Simulation summary

1. Si(110) surface with all other sites capped by H, band of the bend of GeH bonded to Ge and two Si (2 modes per cell) at the reacting site before the step GeH3* → GeH* + H2(g) (at two bonded surface atoms (Ge-GeH3 and Ge-H)), slab model with a cell area of 1.3 nm²: r²SCAN+rVV10 (remark: not checked against measurements) integrated IR absorption intensity per cell, polarised along the surface normal 1.6 km/mol
2. a-SiO2 (4.1 OH/nm²), band of the Si-O stretch of O bonded to Hf and Si (mixed with the symmetric Hf-O stretch of O bonded to Hf and Si; the higher in wavenumber of 2 such; one mode per cell) at the reacting site after the step O-H* + O-HfBr3* → (O)2HfBr2* + HBr (earlier: HfBr4 binds at O-H and loses Br as HBr), slab model with a cell area of 1.5 nm²: rev-vdW-DF2 (remark: not checked against measurements; one small patch, and a learned potential made the glass; the product may have lower forms) integrated IR absorption intensity per cell, polarised along the surface normal 250 km/mol